{"compound": "4H-SiC", "space_group": "P63mc", "system": "P on C's site next to Sc on Si's site, 4H polytype, charge +1, spin 1/2, on the quasi-cubic site of C and the quasi-cubic site of Si, about Cs symmetry, nucleus: C with 3 Si at 1.86 to 1.91 Å and 1 Sc at 2.14 Å, with the most spin", "method": "r²SCAN on HSE06 geometries", "remark": "in a test radical the isotropic part was over 25% off the all-electron value", "isotropic ¹³C hyperfine coupling a [MHz]": 98.9, "axial ¹³C hyperfine coupling b (A∥ = a + 2b) [MHz]": 52.6}
{"compound": "C", "space_group": "Fd-3m", "system": "Ag on C's site, charge +1, spin 1, about C3v symmetry, nucleus: C with 4 C at 1.51 to 1.56 Å and 1 Ag at 2.50 Å, 1.51 Å from the atom with the most spin, mean of 3 alike", "method": "DD-PBE0 on HSE06 geometries", "isotropic ¹³C hyperfine coupling a [MHz]": -7.61, "axial ¹³C hyperfine coupling b (A∥ = a + 2b) [MHz]": 0.63, "net spin on the atom (in its Voronoi cell) [electrons]": -0.001}